Computed values

At the AM05 level, a Cr_Mo center in Mo₃InSe₃ (P6₃/m, hexagonal) (substituted fraction x = 1/12) (remark: doubtful) shows a net spin moment of the cell of 0.348 μB and a largest spin moment on one atom of 0.139 μB.